Calculated properties

crystal & space group & functional & formation energy [eV/atom] \\
\hline
Au$_4$Pd$_2$Pu & I4/mmm & r²SCAN & -0.43 \\